[r2SCAN+rVV10] α-quartz SiO2(0001) with 9.7 F per nm², band of the Si-F stretch of F bonded to Si (the lower in wavenumber of 2 such; one mode per cell), simulation cell of 1.4 nm²: average bond length for the stretching mode = 1.575 Å, bond-projected interatomic force constant in Cartesian coordinates = 32.1 eV/Å²
[PBEsol] hydroxylated monoclinic HfO2(001), with 7.6 bridging OH per nm², band of the O-H stretch of OH bonded to two Hf (one mode per cell) at the reacting site before the step O-H* + SiMe3(NMe2) → O-SiMe3* + HNMe2, 1.1 nm² cell: average bond length for the stretching mode = 0.971 Å